- LaNiBe3 (space group I4mm): DFT (PBE) density 5.13 g/cc, decomposition energy ΔEd (compound minus competing phases) 241 meV per atom, cohesive energy 4.04 eV per atom, DOS at the Fermi level 0.48 per eV per atom
- tetragonal Cs2AgAuBr6 (space group I4/mmm, #139): HSEsol magnetization M 0.00 Bohr magnetons per atom
- Gd2CuAuGe2 (space group Pmc21): DFT (r2SCAN) B0 91 GPa
- rhombohedral TlCoMn3O8 (space group R-3m, #166): r2SCAN+rVV10 calculated E_gap 1.38 eV